First-principles data

| Crystal | Space group | System | Theory | Remark | Density of states within about 0.4 eV of the Fermi energy [states/eV per atom] |
|---|---|---|---|---|---|
| Ga<sub>12</sub>PdY<sub>4</sub> | Im-3m | - | LDA | - | 0.252 |
| Al<sub>3</sub>AuLa<sub>3</sub>Si<sub>2</sub> | P31m | Al<sub>Si</sub><sup>×</sup> center, simulation box of 27 atoms | vdW-DF-C09 | - | 0.465 |
| PdBaP | P-6m2 | Ba<sub>i</sub><sup>×</sup> center, simulation box of 24 atoms | PBEsol | doubtful | 0.311 |
| AuYMg<sub>2</sub> | F-43m | V<sub>Y</sub><sup>×</sup> center, simulation box of 32 atoms | r2SCAN | - | 0.555 |
| Zn<sub>2</sub>BaSi<sub>2</sub> | I4/mmm | - | r²SCAN-L | - | 0.180 |
| BiPd<sub>3</sub>Ca | Imma | Pd<sub>Bi</sub><sup>×</sup> center, simulation box of 30 atoms | r2SCAN | - | 0.470 |
| cubic Laves phase Co<sub>2</sub>Nb | - | vanadium dopant on a cobalt site, substituted fraction x = 1/16 | r2SCAN | doubtful: the average over energy may be far from the value at the Fermi level itself, and can even change the other way | 1.347 |
| ZnPd<sub>5</sub>Ti<sub>4</sub> | P4/mmm | Zn<sub>Ti</sub><sup>×</sup> center (site 1 of 2), simulation box of 40 atoms | BEEF-vdW | - | 1.006 |